Computed values

Formula & Symmetry & Case & Theory & Remark & Result \\
\hline
Fe$_3$W$_2$Si & P6$_3$/mmc & - & MACE-MPA-0 (machine-learned potential) & - & isotropic shear modulus μ (Hill approximation) 124.8 GPa; Young's modulus (Voigt–Reuss–Hill average) 334.0 GPa; C$_{11}$ 548.6 GPa; C$_{12}$ 270.7 GPa; C$_{13}$ 245.9 GPa; C$_{33}$ 475.6 GPa \\
B2 ScIr & Pm-3m & (110) surface, 11.3 Å film & rVV10 & - & workfunction 4.44 eV \\
Ga$_2$IrSc & - & film, in (110) orientation,, thickness: approx. 8 Å, indexing: ordered cell, substitution: Hf for outermost Sc & mBEEF & - & workfunction 3.90 eV \\
GaNaK$_2$H$_6$ & Fm$\bar{3}$m & - & SG4 & - & bulk modulus B 28 GPa \\
CeGaO3 & Pnma & - & DFT (r2SCAN) & - & largest atomic spin magnetic moment 0.944 μ_B \\
WTaTi$_3$C$_5$ & R3m & neutral missing carbon atom (v$_\text{C}$) (site 2 of 5), 40-atom supercell, referenced to the pure elements & r2SCAN+SOC & - & E$_f$ 0.98 eV \\
In$_2$AuPd & - & film, in (110) orientation,, approximately 12 Å thick, with Sb on the outermost In sites & hybrid DFT (HSE06) & doubtful & DOS within ~0.2 eV of E$_F$ 0.226 states/eV per atom \\
(110)-oriented RuV$_2$Ti surface & F$\bar{4}$3m & film 8.5 angstroms in thickness & DFT-PBEsol & - & workfunction 4.56 eV \\